Simulation summary

- baddeleyite-type HfO$_2$, pair made of a substitutional C impurity at the O site and a substitutional W impurity at the Hf site (CO–WHf), charge -2, spin 1, on the O site with 4 Hf at a mean 2.20 Å, about C1 symmetry, nucleus: O with 3 Hf at 2.10 to 2.23 Å and 1 W at 2.17 Å, 2.17 Å from the atom with the most spin: HSE06 ¹⁷O principal hyperfine coupling constant (smallest in magnitude) -0.85 MHz, intermediate-magnitude principal value of the ¹⁷O hyperfine tensor 2.63 MHz, largest-magnitude principal value of the ¹⁷O hyperfine tensor -6.06 MHz, core-polarization contribution to the ¹⁷O isotropic hyperfine coupling constant 1.24 MHz
- sapphire (Al$_2$O$_3$), pair made of a substitutional La impurity at the Al site and an interstitial Cu atom (La$_\text{Al}$–Cu$_\text{i}$), charge +3, spin 1, about C1 symmetry, nucleus: O with 4 Al at 1.89 to 2.16 Å and 1 Cu at 1.93 Å, 1.93 Å from the atom with the most spin: HSE06 ¹⁷O principal hyperfine coupling constant (smallest in magnitude) -4.40 MHz, intermediate-magnitude principal value of the ¹⁷O hyperfine tensor -4.49 MHz, largest-magnitude principal value of the ¹⁷O hyperfine tensor -45.7 MHz, core-polarization contribution to the ¹⁷O isotropic hyperfine coupling constant 10.7 MHz